PBEsol+DMFT run on MnLu₂Se₄ (space group No. 141), zirconium substitutional on lutetium (ZrLu), sublattice concentration 1/8 finished: largest paramagnetic-state d-shell local moment at long times = 4.781 μ_B, highest instantaneous on-site magnetic moment of the d electrons = 4.804 μ_B